First-principles data

## ScAl4GaN6 (P3m1)
r²SCAN+rVV10 results
theoretical direct gap Eg,dir: 3.387 eV